KTl2TiCl6 (P-1); r2SCAN+U+rVV10; sizes of spin moments (with spin-orbit coupling, Ti) 0.83 μB; net spin moment (with spin-orbit coupling) 1.00 μB per formula unit
Hf5Sn3Ge (P63/mcm); DFT (r2SCAN); electrons per atom (filled shells, Ge 4s) 1.3; band centre from the Fermi level (filled shells, Ge 4s) -9.30 eV; electrons per atom (filled shells, Ge 4p) 2.9; band centre from the Fermi level (filled shells, Ge 4p) -3.35 eV